PbSnS2 (space group R-3m), (10-10) surface, 7.3 Å film
functional: HSE06 hybrid DFT
theoretical smallest direct gap: 1.425 eV

rhombohedral C1 Ge1 Sn2(11-20) (space group R3m), 5.8 Å film
functional: DFT-LDA
theoretical band gap: 0.17 eV

tetragonal ordered InAs<sub>0.5</sub>Sb<sub>0.5</sub> (space group P-4m2), Te on the As site, 1 in 8
functional: r2SCAN meta-GGA
lattice constant a: 4.521 Å
lattice constant c: 6.367 Å
mean distance from the doped site to its 4 nearest neighbours: 2.956 Å
change in volume per atom: 2.327 %

2H-WTe<sub>2</sub>, ultrathin sheet, 1 layer
functional: vdW-DF2
electron affinity: 3.92 eV

rhombohedral In<sub>2</sub>O<sub>3</sub>(0001), 4.9 Å film
functional: r2SCAN+rVV10
remark: doubtful: it includes the strain energy of another functional's geometry
surface energy: 1.56 J/m²

TiSn3S4Te3Se (space group Cm)
functional: PET-OMAD-S (machine-learned potential)
bulk modulus: 32 GPa

rhombohedral TaNb<sub>5</sub>N<sub>6</sub> (tantalum niobium nitride) (space group R32), Bi on the Nb site (site 1 of 3), 5% Bi
functional: SCAN
density of states within about 0.4 eV of the Fermi level: 0.105 states/eV per atom

hexagonal As1 Br2 Pb2 Rb1 (space group P-6m2)
functional: HSEsol
theoretical smallest direct gap: 0.442 eV

La3Ni2B2N3 (space group I4/mmm)
functional: DFT (PBE)
theoretical band gap: 0.00 eV
observed: band gap 0 eV (a metal, no gap)

trigonal Al1 As1 Ga2 P2 (space group P3m1), Sn on the P site (next to 1 Al and 3 Ga), 25% Sn
functional: PBE+D3(BJ)
remark: doubtful
net spin moment of the cell: 0.303 μB
largest spin moment on one atom: 0.060 μB

orthorhombic ordered K<sub>2</sub>Na<sub>2</sub>OI<sub>1.5</sub>Cl<sub>0.5</sub> (space group Amm2)
functional: DFT (PBEsol)
remark: doubtful: it relaxed to a cell whose proportions differ from the given one's by over 8%
volume: 29.3 Å³ per atom

C14 TaCo2 (space group P63/mmc), (10-10) surface, 4.1 Å film
functional: r2SCAN meta-GGA
theoretical band gap: 0.00 eV

hexagonal Y<sub>2</sub>ScAlO<sub>6</sub> (yttrium scandium aluminum oxide) (space group P-6m2), (11-20) face, 3.5 Å film
functional: DFT (PBEsol)
electron affinity: 2.32 eV

CuPt-ordered In<sub>0.5</sub>Al<sub>0.5</sub>P (space group R3m), neutral vacant P site (next to 1 Al and 3 In), 28-atom cell, from the pure elements
functional: DFT (PBEsol)
defect formation energy: 2.51 eV

rhombohedral Pb1 S1 Se1 Sn1(11-20) (space group R3m), 6.4 Å film
functional: r2SCAN meta-GGA
ionization potential: 4.46 eV

tetragonal SnF<sub>2</sub> (tin fluoride) (space group P4<sub>1</sub>2<sub>1</sub>2)
functional: DFT (PBE)
theoretical band gap: 3.27 eV